initially clean m-WO3(001) after O → 2 F exchange at 2.8 O sites per nm², surface area of 1.08 nm² per cell | r2SCAN+rVV10 (remark: from a provisional projection) | arithmetic mean of the F-W ICOHP over added F atoms bonded to 1 W: -6.69 eV | mean BO(F–W) by ICOBI, added F bonded to 1 W: 0.78